DFT results

Calculations on the (010) surface of GeSiO4 (Cmmm) (9.2 Å film) with LDA yield a calculated band-gap energy of 2.20 eV.
With GGA-PBEsol, we obtain for a (100) slab of IrB (P4/nmm, No. 129) (17.1 Å thick film) a density of states N(E) averaged over approximately E_F ± 0.2 eV of 0.376 states/eV per atom.